First-principles data

| Crystal | Symmetry | Theory | Softest optical mode frequency at q = 0 (negative if unstable) [1/cm] |
|---|---|---|---|
| Cd2Zn3Se2Te3 | R3m | MACE-MPA-0 (machine-learned potential) | 24.01 |
| RhCo4 | I4/m | PET-OMat-S (machine-learned potential) | 155.6 |